Compound	Space group	experimental value	Theory	Result
LiTc2Br8	P1	-	r2SCAN+rVV10	electron effective mass at 7° from the normal to the bc plane 2.9 mₑ; me* at 6° from b 4.3 mₑ
MgCo5MnO12	P1	-	r2SCAN+U+rVV10	electron effective mass at 20° from the normal to the bc plane 3.7 mₑ; me* at 20° from b 3.9 mₑ
CsCoBr4	I4_122	-	r2SCAN+U+rVV10	in-plane (ab) electron effective mass 29 mₑ; me*[001] 23 mₑ
C17H14FNO3	P2_1	-	r2SCAN+rVV10	electron effective mass at 5° from the a axis 15 mₑ; electron m* (∥ b) 46 mₑ
Ba2Ti11O24	P1	-	DFT-r2SCAN	me*[001] 2.8 mₑ
C16H10BrFO	P-1	-	r2SCAN+rVV10	me* at 28° from [101] 11 mₑ; me* at 8° from [1−1−1] 24 mₑ; me* at 17° from [110] 31 mₑ
ZnGa2Te2S2	P1	-	r2SCAN+rVV10	me* at 15° from [01−1] 0.18 mₑ; electron effective mass at 18° from the a axis 0.24 mₑ; me* at 10° from [111] 0.35 mₑ
Na2CdBr2Cl2	Cmmm	-	r2SCAN+rVV10	me*[001] 0.35 mₑ; me*[100] 0.36 mₑ; electron m* (∥ b) 0.48 mₑ
AgSbS2	Fdd2	-	DFT-r2SCAN	me*[100] 0.28 mₑ; me*[001] 0.44 mₑ; electron m* (∥ b) 0.90 mₑ
Rb3Li3As2	R-3m	-	r2SCAN+rVV10	in-plane (ab) electron effective mass 0.22 mₑ; me*[001] 0.23 mₑ
Li5CrO4	P2/m	-	r2SCAN+U	electron m* (∥ b) 2.6 mₑ
C8H16Cl2N2OPtS	P-1	-	r2SCAN+rVV10	me* at 6° from [1−1−1] 6.1 mₑ; me* at 16° from [1−11] 22 mₑ
MgSnTeO6	P-31c	-	DFT-r2SCAN	in-plane (ab) electron effective mass 0.33 mₑ; me*[001] 0.40 mₑ
K2ZrBr4Cl2	C2/m	-	r2SCAN+rVV10	electron m* (∥ b) 1.1 mₑ; me*[001] 1.7 mₑ
C12H18N8O2	P-1	-	r2SCAN+rVV10	electron effective mass at 12° from the a axis 3.2 mₑ; electron effective mass at 10° from the normal to the ab plane 5.9 mₑ; electron effective mass m* along a direction tilted 25° from the reciprocal axis b* 37 mₑ
Hf2ZrAu4Sn4	I-42m	-	DFT-r2SCAN	in-plane (ab) electron effective mass 1.0 mₑ; me*[001] 0.34 mₑ
Ca3Cu2Zn2P4	P-3m1	-	DFT-r2SCAN	in-plane (ab) electron effective mass 0.72 mₑ; me*[001] 0.74 mₑ
BiCrF6	R-3	-	r2SCAN+U	in-plane (ab) electron effective mass 1.2 mₑ; me*[001] 1.2 mₑ
Na3BaSr2BiSb2	Amm2	-	r2SCAN+rVV10	me*[100] 0.14 mₑ; me*[001] 0.89 mₑ; electron m* (∥ b) 1.2 mₑ
Tl3UNp2S6	C2/m	-	r2SCAN+rVV10	me*[100] 1.0 mₑ; electron m* (∥ b) 1.4 mₑ; me* (⊥ ab) 6.8 mₑ
C14H8N6Ni2	C2/c	-	r2SCAN+rVV10	me* at 20° from [10−1] 2.0 mₑ; me* at 12° from [101] 3.0 mₑ; electron m* (∥ b) 4.1 mₑ
PbRhH2F8	C2/m	-	r2SCAN+rVV10	me* at 2° from [10−1] 13 mₑ; me* at 12° from [101] 17 mₑ; electron m* (∥ b) 34 mₑ
SiO2 (silica)	C222_1	SiO2 (amorphous): electron mass 0.5 m_e (film, tunnelling effective mass, thermally grown thin oxide, Fowler-Nordheim tunnelling)	DFT-r2SCAN	me*[100] 0.55 mₑ; electron m* (∥ b) 0.56 mₑ; me*[001] 0.56 mₑ
AgZnPS4	I-4	-	DFT-r2SCAN	in-plane (ab) electron effective mass 1.9 mₑ; me*[001] 3.0 mₑ